Simulation summary

Sc3C2F(11-20) surface (space group P-3m1), 5.0 Å slab
functional: rSCAN
remark: doubtful: it includes the strain energy of another functional's geometry
E_surf: 2.4 J m-2

TaP2(100) surface (space group C2/m), 11.6 Å slab
functional: DFT-PBEsol
E_surf: 2.6 J m-2

δ-WN(11-20) surface, 8.5 Å slab
functional: DFT (r2SCAN)
remark: doubtful: it includes the strain energy of another functional's geometry
E_surf: 1.9 J m-2

ScVGe4 (space group F222), (110) surface, 6.5 Å film
functional: DFT-PBEsol
E_surf: 1.4 J m-2

theta-Al2Cu (space group I4/mcm), (100) surface, 11.9 Å film
functional: AM05
remark: doubtful: it includes the strain energy of another functional's geometry
E_surf: 1.7 J m-2

Ti2MnCo(110) surface (space group P4/mmm), 6.2 Å slab
functional: DFT-PBE
remark: doubtful: it includes the strain energy of another functional's geometry
E_surf: 2.6 J m-2

BiAs(11-20) surface (space group R3m), 16.7 Å slab
functional: DFT-PBEsol
remark: doubtful: this method may have relaxed the cell to another structure than the given one
E_surf: 0.5 J m-2

IrCo(10-10) surface (space group P6_3/mmc), 9.2 Å slab
functional: SevenNet-0 (machine-learned potential)
remark: not the ground state
E_surf: 2.1 J m-2

B3SbAs2 (space group Imm2), (010) surface, 15.7 Å film
functional: PET-OMat-S (machine-learned potential)
E_surf: 1.5 J m-2

RuNiSi2(001) surface (space group P2_1), 4.6 Å slab
functional: SevenNet-l3i5 (machine-learned potential)
E_surf: 1.6 J m-2

Li2Mg(100) surface (space group Cmcm), 9.8 Å slab
functional: PET-MAD-S 1.6 (machine-learned potential)
E_surf: 0.6 J m-2

Ti7C2N5(100) surface (space group C2/m), 9.4 Å slab
functional: PET-OMat-S (machine-learned potential)
E_surf: 1.9 J m-2

AlH3 (space group Pnnm), (010) surface, 3.7 Å film
functional: DFT-PBE
E_surf: 0.4 J m-2

rutile GeO2 (space group P42/mnm), (100) surface, 15.6 Å film
functional: DFT-PBE
E_surf: 0.8 J m-2

InBPSb(11-20) surface (space group P3m1), 5.9 Å slab
functional: PBE+D3
remark: doubtful: it includes the strain energy of another functional's geometry
E_surf: 0.7 J m-2

ThCr2Si2-type SrCo2P2(101) surface, 7.1 Å slab
functional: DFT-PBEsol
E_surf: 1.3 J m-2

Ta3CN2(010) surface (space group Amm2), 18.5 Å slab
functional: DFT-PBE
E_surf: 3.0 J m-2

β-Sn(110) surface (space group I4_1/amd), 10.5 Å slab
functional: DFT (LDA)
remark: doubtful: it includes the strain energy of another functional's geometry
E_surf: 0.7 J m-2
lab value: Sn (I41/amd): mean surface energy 0.68 J/m² (at the melting point)

KAlMo2O8 (space group P-3m1), (10-10) surface, 9.7 Å film
functional: DFT (r2SCAN)
remark: doubtful: it includes the strain energy of another functional's geometry
E_surf: 2.1 J m-2

rocksalt BaSe(110) surface (space group Fm-3m), 9.4 Å slab
functional: DFT (r2SCAN)
remark: doubtful: it includes the strain energy of another functional's geometry
E_surf: 0.7 J m-2

zinc-blende GaN (space group F-43m), (110) surface, 6.4 Å film
functional: DFT-PBEsol
E_surf: 1.9 J m-2

L12 TiCo3(111) surface (space group Pm-3m), 8.2 Å slab
functional: DFT-PBEsol
E_surf: 2.6 J m-2

NiCuZn2(110) surface (space group Pmmm), 8.4 Å slab
functional: LDA (VWN)
remark: doubtful: it includes the strain energy of another functional's geometry
E_surf: 1.6 J m-2

RuNi(10-10) surface (space group R-3m), 5.3 Å slab
functional: DFT (r2SCAN)
remark: doubtful: it includes the strain energy of another functional's geometry
E_surf: 2.7 J m-2